AlN (P63mc, No. 186), Li interstitial at the perfect 1/3⟨11-20⟩(0001) screw dislocation, Burgers vector 1/3⟨11-20⟩, line along ⟨11-20⟩, core structure: shuffle set, in the middle of a six-membered ring, one defect per 12.4 Å of line by HSE06 on r2SCAN geometries (remark: the same calculation in r2SCAN missed its lab check in Si) → defect–dislocation interaction energy at defect charge q = +1, with attraction counted as positive 0.23 eV